Simulation summary

Formula	Symmetry	System	Functional	Remark	Result
ferroelectric LiNbO3	R3c	Ca on Nb's site	DD-RSH-CAM	this charge state isn't settled	d_NN(Ca–O) at q = +3 2.18 angstrom; magnitude of the Ca displacement from its lattice site for defect charge +3 0.25 angstrom; d_NN(Ca–O) at q = +1 2.20 angstrom; magnitude of the Ca displacement from its lattice site for defect charge +1 0.17 angstrom; d_NN(Ca–O) at q = -3 2.20 angstrom; magnitude of the Ca displacement from its lattice site for defect charge -3 0.05 angstrom
cubic SrTiO3	Pm-3m	Ca on Sr's site	DD-RSH-CAM	-	d_NN(Ca–O) at q = +2 2.34 angstrom; magnitude of the Ca displacement from its lattice site for defect charge +2 0.28 angstrom; d_NN(Ca–O) at q = 0 2.53 angstrom; magnitude of the Ca displacement from its lattice site for defect charge 0 0.12 angstrom
hafnium zirconate (HfZrO₄)	Cmmm, #65	Ca-for-Hf substitution	r2SCAN meta-GGA	-	d_NN(Ca–O) at q = -1 2.22 angstrom; magnitude of the Ca displacement from its lattice site for defect charge -1 0.08 angstrom; d_NN(Ca–O) at q = -2 2.23 angstrom; magnitude of the Ca displacement from its lattice site for defect charge -2 0.01 angstrom
α-quartz germanium(IV) oxide	P3₁21, #152	Ca-for-Ge substitution	HSE06 hybrid DFT	this charge state isn't settled	d_NN(Ca–O) at q = -1 2.12 angstrom; magnitude of the Ca displacement from its lattice site for defect charge -1 0.94 angstrom; d_NN(Ca–O) at q = -2 2.15 angstrom; magnitude of the Ca displacement from its lattice site for defect charge -2 0.25 angstrom